Formula; Case; Functional; Remark; Result
cubic SrTiO3 (Pm-3m) containing 2.1×10²¹ cm⁻³ substitutional Sn on Ti sites (12.5% site fraction); periodic dopants in charge state q = 0, undoped lattice parameters from r2SCAN, w/o SOC; LAK on r2SCAN geometries; "not checked against measurements; forms that distort the whole host were lower"; "doping-induced shift of the lowest level of the split conduction band edge -22.930 eV; lowest-sublevel spectral weight of the split conduction band minimum (CBM) 10 %; dopant-induced shift of the second-lowest CBM sublevel 0.064 eV; unfolding weight of the second CBM sublevel in order of increasing energy 61 %; ΔE on doping (3rd-lowest sublevel of the split CB edge) 0.695 eV; spectral weight of level 3 (third-lowest in energy) of the split conduction band edge 26 %"
cubic BN (F-43m) containing 1.3×10²¹ cm⁻³ substitutional Ge on N sites (1.56% site fraction); without spin-orbit coupling, r2SCAN cell size and shape kept as before doping, periodically spaced neutral dopants, local point group 3m; TASK on r2SCAN geometries; "not checked against measurements; another form is close in energy, and other methods may prefer it"; "shift of the lowest majority-spin component of the split CBM relative to the undoped CBM -0.089 eV; spectral weight of the lowest sublevel of the split conduction band edge (majority spin) 32 %; energy change from undoped to doped crystal for the second-lowest majority-spin sublevel of the conduction band minimum 0.039 eV; majority-spin spectral weight of the second-lowest level of the split bottom of the conduction band 66 %"
AlSb (F-43m) with O on 1.56% of the Sb sites (2.7×10²⁰ cm⁻³); periodic array of neutral dopants, at the undoped r2SCAN+rVV10 lattice, site symmetry 3m, no spin-orbit coupling; TASK on r2SCAN geometries; not checked against measurements; "shift of the lowest majority-spin component of the split CBM relative to the undoped CBM -0.014 eV; spectral weight of the lowest sublevel of the split conduction band edge (majority spin) 84 %; energy change from undoped to doped crystal for the second-lowest majority-spin sublevel of the conduction band minimum 0.237 eV; majority-spin spectral weight of the second-lowest level of the split bottom of the conduction band 7 %"
AlAs (F-43m) with C on 3.12% of the As sites (6.8×10²⁰ cm⁻³); periodic array of neutral dopants, at the undoped r2SCAN lattice, no spin-orbit coupling; LAK on r2SCAN geometries; not checked against measurements; "doping-induced shift of the lowest level of the split conduction band edge 0.013 eV; lowest-sublevel spectral weight of the split conduction band minimum (CBM) 66 %; dopant-induced shift of the second-lowest CBM sublevel 0.100 eV; unfolding weight of the second CBM sublevel in order of increasing energy 31 %"
N-site-doped GaN (P63mc, [Sn]/([Sn]+[N]) = 6.25%, N_Sn = 2.7×10²¹ cm⁻³); periodic dopants in charge state q = 0, undoped lattice parameters from r2SCAN, w/o SOC; LAK on r2SCAN geometries; not checked against measurements; "shift upon doping of the lowest component of the split minority-spin CBM -0.092 eV; spectral weight (SW) of the lowest-energy minority-spin level arising from CBM splitting 74 %; doping-induced shift of the second-lowest level of the split conduction band edge (minority spin) 1.649 eV; CBM spectral weight in the second lowest of its split levels (minority spin) 7 %"